Rh5PdSn3 (space group P63/mcm) by DFT-r2SCAN → unscreened plasma energy of free electrons 2.98 eV, least unscreened plasma energy over polarisations 2.34 eV, lowest plasmon 17.33 eV, plasmonic quality −ε1/ε2 at 633 nm 0.21, sunlight absorbed by an opaque piece 42 %, daylight through a 10 nm film 28 %